Simulation summary

CO adsorbed on Rh(100) | rev-vdW-DF2 (remark: this method missed its lab check on binding energies) | harmonic-oscillator adsorption free energy at 10 Pa, 200 °C: -0.97 eV | harmonic-oscillator adsorption free energy at 10 Pa, 300 °C: -0.74 eV | harmonic-oscillator adsorption free energy at 10 Pa, 400 °C: -0.51 eV
NH3 adsorbed on the Al-terminated NiAl(100) surface | RPBE//rev-vdW-DF2 (remark: the same calculation in rev-vdW-DF2 missed its lab check on binding energies) | harmonic-oscillator adsorption free energy at 10 Pa, 200 °C: 0.21 eV | harmonic-oscillator adsorption free energy at 10 Pa, 300 °C: 0.43 eV | harmonic-oscillator adsorption free energy at 10 Pa, 400 °C: 0.64 eV